* amorphous oxide of In and Zn in the atomic ratio 1:2, hydroxyl's O at an O vacancy holding two H (charge +2): LAK on r²SCAN geometries (remark: such values missed their lab check; a learned potential made the glass) ¹⁷O NMR quadrupolar coupling magnitude abs(C_Q), averaged over 7 sites 5.63 MHz, lowest absolute value of C_Q(¹⁷O) across 7 sites 4.56 MHz, max abs(C_Q) of ¹⁷O over 7 sites 6.88 MHz, 1σ width of the distribution of oxygen-17 quadrupolar coupling (C_Q) magnitudes over 7 sites 0.91 MHz